- BCl on Rh(211): rev-vdW-DF2 shortest adsorbate-to-substrate B–Rh bond distance 2.16 Å, shortest adsorbate-to-substrate Cl–Rh bond distance 2.68 Å, B-Cl bond length of the adsorbed species 1.85 Å
- BN on Al/Rh-terminated RhAl(110): rev-vdW-DF2 shortest adsorbate-to-substrate B–Rh bond distance 2.01 Å, shortest adsorbate-to-substrate B–Al bond distance 2.24 Å, shortest adsorbate-to-substrate N–Al bond distance 2.10 Å, shortest adsorbate-to-substrate N–Rh bond distance 2.16 Å, B-N bond length of the adsorbed species 1.33 Å